Formula & Symmetry & Method & Formation energy per atom [eV per atom] \\
\hline
ScAl₄BN₆ & No. 156 & SevenNet-0 (machine-learned potential) & -1.24 \\